Hf2CN (P4/mmm); PBE; average DOS within approximately ±0.2 eV of the Fermi level: 0.214 states/eV per atom; ⟨vF⟩: 9.205 10⁵ m/s
Ru2Ni (Fm-3m); revPBE; average DOS within approximately ±0.2 eV of the Fermi level: 1.750 states/eV per atom; ⟨vF⟩: 3.256 10⁵ m/s
ReB2-type RuB2; r²SCAN; average DOS within approximately ±0.2 eV of the Fermi level: 0.317 states/eV per atom; Tm: 1840 K [measured: RuB2 (Pmmn): melting point 1600 °C (incongruent (peritectic))]
NiCu3 (R-3m); LDA; average DOS within approximately ±0.2 eV of the Fermi level: 0.533 states/eV per atom; ⟨vF⟩: 5.314 10⁵ m/s